Compound  Symmetry  Case  Theory  Remark  Result
Ru(CO)2* dissociation to Ru(CO)* + CO* on CO-precovered Ru(0001) (7.9 CO nm⁻²)  -  cell cross-section 1.02 nm^2  harmonic transition-state theory on optB88-vdW//rev-vdW-DF2  the same calculation in rev-vdW-DF2 missed its lab check on clean surfaces' barriers; an adsorbed state may be short-lived; the barrier may be too high, as the path starts above the reactants' lowest state  log10(kf/s⁻¹) at 200 °C 2.4; log10(kf/s⁻¹) at 300 °C 4.2; log10(kf/s⁻¹) at 400 °C 5.5; common logarithm of the rate constant of the back reaction in s⁻¹ per site, at 300 °C and unit coverages 7.6
a-Si3N4 surface bearing 4.3 NH2 groups and 4.3 NH groups per nm²  -  reaction NH2* + HCOOH → O2CH* + NH3, simulation cell cross-section 1.16 nm²  optB88-vdW//r2SCAN+rVV10  not checked against measurements; its edge-sharing tetrahedra may be unusually reactive; one patch of a glass that a learned potential made; the slab has a lower form  reaction energy from the separated reactants to the adsorbed products -0.79 eV; reaction energy from the separated reactants to the separated products -0.47 eV; E(separated products) − E(separated reactants), with the surface annealed -0.61 eV; product desorption energy 0.32 eV
a-InGaZnO4 cooled at a rate of 3 × 10¹² K/s  -  In atom (neighbours O at 2.10, 2.11, 2.16, 2.19 and 2.25 Å; nearest metal Zn at 3.18 Å; 3.46 Å from the defect) at an O vacancy (charge +1; the missing O was bonded to 3 Ga; nearest metals Ga at 1.9 Å, Ga at 1.9 Å, Ga at 2.2 Å, Ga at 2.9 Å and Zn at 3.4 Å)  LAK on r2SCAN geometries  a learned potential made the glass; this form is never the stable one in HSE06  spin-up minus spin-down s-electron count in the atomic PAW sphere -0.001 electrons; p-orbital spin population in the atom's PAW sphere -0.002 electrons; nd↑ − nd↓ in the atom's PAW sphere 0.000 electrons
dried amorphous SiO2, with strained, exposed Si and 1.4 free OH per nm²  -  reaction Ge2H6 → GeH3* + GeH3* (opening one of the surface's Si-O bonds), 1.45 nm² cell  optB88-vdW//r2SCAN+rVV10  r2SCAN+rVV10 missed its lab check on barriers; one patch of a glass that a learned potential made; the slab has a lower form  Ea from the adsorbed state 1.23 eV; apparent activation energy relative to the separated reactants 0.56 eV
tetragonal Pd5HgP  P4/mmm  r2SCAN-optimized geometry  r2SCAN+SOC  -  average Fermi velocity 6.51 ×10⁵ m/s
the reaction Rh(EtCp)(CO)2* + O* → Rh(CO)2* + cyclo[C(CH2CH3)(O)CHCHCHCH]* on Rh(111)  -  -  optB88-vdW//rev-vdW-DF2  the same calculation in rev-vdW-DF2 missed its lab check; the saddle is only one stage's, and another may be higher; DFT didn't follow the whole path  activation energy Ea (reference: reactants adsorbed separately) 1.84 eV
interstitial Ag in amorphous SiO2  -  charge state 0, averaged over the lowest-energy site in each cell  r²SCAN  not checked against measurements; a learned potential made the glass  solution energy with bulk silver as the reference state 2.63 eV; incorporation energy relative to an isolated Ag atom -0.24 eV
gas-phase reaction InMe2Cl + HF → InMeFCl + CH4  -  -  transition-state theory on ωB97M-V//PBE0-D3(BJ)  not checked against measurements; the barrier from the reactants' complex may be much higher  log10 of the pseudo-first-order rate coefficient (s⁻¹) at 200 °C under 100 Pa of the co-reactant 0.1; log10 of the pseudo-first-order rate coefficient (s⁻¹) at 300 °C under 100 Pa of the co-reactant 0.7; log10 of the pseudo-first-order rate coefficient (s⁻¹) at 400 °C under 100 Pa of the co-reactant 1.1
wurtzite AlN alloyed with In at 8.33% of cation sites, where In-containing and In-free basal cation planes alternate  -  Al44In4N48 cell at zero stress, most favorable ferroelectric switching path found without constraints in 48 formula units  GGA-PBEsol  not checked against measurements  polarization reversal barrier 92.4 meV per formula unit
H3O⁺-assisted Si–Ge bond oxidation by H2O2 in aqueous solution for the Si(GeH3)(OH)2-GeH3 cluster model of SiGe  -  3 extra waters included explicitly, relative to the preassociated etchant at 1 M, multistep oxidation path  r2SCAN-D4/SMD//B3LYP-D4  this method missed its lab check; the change with temperature is unreliable; ωB97M-V's barriers for Ge and SiGe are far above those from measured etch rates  log10(k_Eyring/s⁻¹) per bond at 80 °C with 1 mol/L pre-associated etchant 4.1
gas-phase ion-pair formation e⁻ + ZnEt(CF3) → Zn(CF3)⁻ + C2H5⁺ + e⁻  -  -  ωB97M-V//ωB97X-D3(BJ)  not checked against measurements  reaction threshold energy from thermochemistry at 0 K 9.12 eV
an isolated pair of neutral P and Br atoms  -  lowest electronic state found, head-on collision, by centre-of-mass energy  scalar-relativistic LDA  not checked against measurements  minimum internuclear distance at a collision energy of 1 eV 1.651 Å; minimum internuclear distance at a collision energy of 3 eV 1.590 Å; minimum internuclear distance at a collision energy of 10 eV 1.455 Å; minimum internuclear distance at a collision energy of 30 eV 1.263 Å; minimum internuclear distance at a collision energy of 100 eV 0.993 Å; minimum internuclear distance at a collision energy of 300 eV 0.732 Å
yttrium-doped wurtzite Al0.83Sc0.17N (4.17% of cation sites)  -  zero pressure, one Al38Sc8Y2N48 SQS  r2SCAN+rVV10  this method missed its lab check  ion-clamped dielectric constant perpendicular to c 4.74; high-frequency relative permittivity ε∞ along c 4.90
Ag  Fm-3m  Be on Ag's site at the intrinsic stacking fault on (111)  r2SCAN (VASP)  -  Bader charge of Be at the site nearest the fault plane 0.8 e; d_min(Be–Ag) at the site closest to the fault plane 2.832 Å; off-center displacement of Be at the site closest to the fault plane 0.00 Å; Bader charge of Be far from the fault 0.8 e; shortest Be–Ag bond length far from the fault 2.833 Å; off-center displacement of Be far from the fault 0.00 Å
Mo(110), with half a layer of O in threefold hollows (2×1)  -  one impact of a neutral 25 eV Ar atom, incident along the normal, on a line that passes 0.72 Å from O 1.1 Å above the top and 0.97 Å from Mo 0.1 Å below the top, slab at 0 K, at the moment of the greatest force on the projectile  PBEsol on r2SCAN geometries  not checked against measurements; one trajectory, not a mean  potential energy U, with U = 0 for the slab at rest and the projectile infinitely far away 13.13 eV
amorphous multicomponent oxide with In, Ga and Zn cations in a mole ratio of 3:1:1  -  O atom (neighbours In at 2.13 Å (which has 6 O), Ga at 2.13 Å (5 O), In at 2.16 Å (6 O), In at 2.17 Å (6 O)), pristine structure from quench run 1, 1 eV line broadening, absolute energy scale set by the measured peak of ZnO  r2SCAN with half a core hole  such values missed their lab check; a learned potential made the glass  O K-edge absorption threshold (taken at a cross-section of 0.25 Mb) 531.55 eV; centre of gravity of the oxygen K-edge X-ray absorption spectrum over 528–548 eV 538.55 eV; O K-edge NEXAFS peak position (1st of 3) 534.1 eV; position of the 2nd of 3 oxygen K-edge absorption peaks 538.5 eV; oxygen K-edge NEXAFS peak position (3rd peak out of 3) 540.3 eV